First-principles data

Crystal & Symmetry & System & Functional & Result \\
\hline
Nb$_2$RhCo$_2$(1 0 0) surface & P4/mbm, No. 127 & t$_{film}$ = 13.5 Å & r²SCAN & mean nearest-neighbour distance 2.466 Å; extent of the slab's atomic coordinates along the surface normal 12.04 Å; shortest interatomic distance 2.382 Å \\
Mg4S3Te & P-4m2 & - & r²SCAN+rVV10 & calculated band gap 2.16 eV \\
ZrTi7N8 & Cmmm & - & r²SCAN+rVV10 & mean density of states in a window of roughly ±0.4 eV centred on E$_F$ 0.405 states/eV per atom \\
UV$_2$O$_6$ & C2/m, No. 12 & - & PET-OMat-S (machine-learned potential) & cell volume per atom 12.4 Å³ per atom \\